Simulation summary

KMgScN2 (P-4m2, #115), +2.4% uniaxial strain parallel to [001]; r2SCAN; strain energy: 2.034 meV per atom; uniaxial tensile stress (negative in compression): 1.575 GPa
TaTi3Si4 (Pmmm), at 3 GPa; PBEsol; average DOS within approximately ±0.2 eV of the Fermi level: 0.556 states/eV per atom